Calculated properties

At the DFT (r2SCAN) level, Ta substituting for Ti (site 5 of 5) in Ti7VSi8 (Pmmm) (1 in 14) shows a lattice constant a of 4.195 Å, a lattice constant b of 7.169 Å, a lattice constant c of 7.579 Å, a mean distance from the doped site to its 12 nearest neighbours of 2.766 Å and a change in volume per atom of 0.602 %.

According to HISS+SOC, the (11-20) surface of S2SeTe2Zn5 (R3m) (film thickness 6.0 Å) has a computed band gap of 3.18 eV.

According to hybrid DFT (HSE06), Ta substituting for Hf in HfGaF5 (hafnium gallium fluoride) (C2/c) (1-in-4 replacement) (remark: doubtful: differences from other cells or methods may come from unequal k-meshes, smearings or other settings) has a largest spin moment on one atom of 0.464 μB.

At the PET-OMat-S (machine-learned potential) level, Sc substituting for Ca in ordered Ba0.5Sr0.25Ca0.25 (F-43m) (1-in-8 replacement) shows a substitution energy of 1.12 eV.

According to DFT (r2SCAN), the (010) surface of intermetallic Ag3Zn3Al2 (C2/m) (film thickness 4.6 Å) has a surface energy of 0.82 J/m².

According to hybrid DFT (HSE06), neutral antisite Hg on the Sr sublattice in SrHgO2 (strontium mercury oxide) (R-3m) (28-atom supercell, referenced to the pure elements) (remark: doubtful: it includes the strain energy of another functional's geometry) has a defect formation energy of 6.21 eV.

According to hybrid DFT (HSE06), HgMg2Se2Te (P3m1) has a volume of 29.4 Å³ per atom.

According to DFT (r2SCAN), Pd substituting for In in orthorhombic InS (Pnnm) (1-in-16 replacement) (remark: doubtful: it relaxed to a cell whose proportions differ from the given one's by over 8%) has a net spin moment of the cell of 1 μB and a largest spin moment on one atom of 0.504 μB.

According to SevenNet-0 (machine-learned potential), a neutral Au interstitial in intermetallic Sr2Au3Bi (Fmmm) (36-atom supercell, referenced to the pure elements) has a defect formation energy of 0.58 eV.

At the r²SCAN+D3(BJ) level, ordered Zr0.5Ti0.5Te2 (C2/m) shows a computed band gap of 0.00 eV.

According to GFN1-xTB (tight binding), Sb substituting for Ge (site 3 of 3) in ordered Ge0.625Si0.375 (P-4m2) (1-in-20 replacement) has a computed widest gap near the Fermi level of 0.219 eV and a computed gap between filled and empty levels of 0.000 eV.

At the DFT (PBEsol) level, neutral antisite Cl on the Br sublattice in Br2Cl4Cs2Os (I4/mmm) (36-atom supercell, referenced to the pure elements) shows a defect formation energy of -0.29 eV.

At the hybrid DFT (HSE06) level, a (11-20) slab of AuBi2As (gold bismuth arsenide) (approximately 10 Å thick, indexed in the unit cell of the ordered structure) (remark: doubtful) shows a density of states within about 0.2 eV of the Fermi level of 0.339 states/eV per atom.

At the HSE12s level, TiPtCu2 (P21/m) shows a density of states within about 0.4 eV of the Fermi level of 0.433 states/eV per atom.

At the SCAN level, Cl substituting for Te in MoNbSe2Te2 (P-6m2) (1-in-8 replacement) (remark: doubtful: the cells may differ in a second way, such as a distortion that only some of them made, so their differences needn't come from the stated change) shows a density of states within about 0.4 eV of the Fermi level of 0.358 states/eV per atom.

According to DFT (LDA), the (110) surface of PtGaGe (platinum gallium germanide) (F-43m) (film thickness 6.3 Å) (remark: doubtful) has a density of states within about 0.2 eV of the Fermi level of 0.341 states/eV per atom.

According to SCAN+rVV10, the (11-20) surface of Ca3STe2 (P-3m1) (film thickness 4.3 Å) has an electron affinity of 2.25 eV.

At the DFT (r2SCAN) level, a sheet of ZrTi2Se6 shows an ionization potential of 5.55 eV.

At the PET-OMat-S (machine-learned potential) level, LaNi4Si2 (lanthanum nickel silicide) (I4/mcm) shows an elastic constant C44 of 6.51 GPa, a Poisson's ratio (Hill average) of 0.408, a longitudinal speed of sound in a polycrystal of 5.014 km/s, a transverse speed of sound in a polycrystal of 1.974 km/s and an elastic Debye temperature of 275.2 K.

According to hybrid DFT (HSE06), a neutral Ba interstitial in Ba4PtO6 (barium platinum oxide) (R-3c) (simulation box of 44 atoms) has a largest shift of a host atom of 0.792 Å.

According to DFT (PBEsol), LiCd2GaSe4 (lithium cadmium gallium selenide) (I-42m) has a hole mass (harmonic mean over directions) of 0.320 m_e, a shear modulus (Hill average) of 15.95 GPa, a Young's modulus (Hill average) of 42.75 GPa, an elastic constant C11 of 58.08 GPa, an elastic constant C12 of 35.93 GPa and an elastic constant C13 of 39.11 GPa.

At the DFT (r2SCAN) level, P substituting for N (site 5 of 8) in YSc4In3N8 (Pm) (1 in 16) shows a lattice constant a of 5.736 Å, a lattice constant b of 3.310 Å, a lattice constant c of 10.92 Å, a mean distance from the doped site to its 6 nearest neighbours of 2.475 Å and a change in volume per atom of 4.110 %.

According to PET-OMat-S (machine-learned potential), intermetallic Pd4Cu3Al2 (P-3m1) has an energy of formation of -0.53 eV per atom.

According to r²SCAN+rVV10, a neutral Mn-on-Ni antisite in Mn5FeNi4 (P4/m) (30-atom cell, from the pure elements) (remark: doubtful: it includes the strain energy of another functional's geometry) has a defect formation energy of 1.04 eV.

At the DFT (PBEsol) level, TaNbC2 (P2/m) shows a density of states within about 0.4 eV of the Fermi level of 0.329 states/eV per atom.

According to DD-RSH-CAM, Y substituting for Sc in HSSc (P-6m2) (1-in-8 replacement) has a computed widest gap near the Fermi level of 2.011 eV and a computed gap between filled and empty levels of 2.011 eV.

At the hybrid DFT (HSE06) level, Bi substituting for Sn (site 1 of 2) in Ba4Sn3O10 (barium tin oxide) (I4/mmm) (1-in-6 replacement) shows a computed gap between filled and empty levels of 0.000 eV.

According to DFT (PBEsol), LaScPd10Ge4 (C2/m) has an energy of formation of -0.65 eV per atom.

At the SevenNet-0 (machine-learned potential) level, neutral antisite Ru on the Mg sublattice in MgRu2Ge2 (magnesium ruthenium germanide) (P4/mbm) (30-atom supercell, referenced to the pure elements) shows a defect formation energy of -0.13 eV.

At the DFT (LDA) level, a neutral Ti vacancy defect (next to 12 Al) in intermetallic Ti3CoAl8 (P2/m) (simulation box of 24 atoms) shows a density of states within about 0.4 eV of the Fermi level of 0.561 states/eV per atom.

According to DFT (r2SCAN), the (110) surface of intermetallic Ta2Ni3 (P4/nmm) (film thickness 4.4 Å) has a mean distance to the nearest neighbour of 2.410 Å, a distance between the film's outermost nuclei of 2.199 Å and a shortest distance between two atoms of 2.406 Å.

According to hybrid DFT (HSE06), the (100) surface of CaNi4Ge6 (calcium nickel germanide) (I-42m) (film thickness 9.4 Å) (remark: doubtful: it includes the strain energy of another functional's geometry) has a surface energy of 1.16 J/m².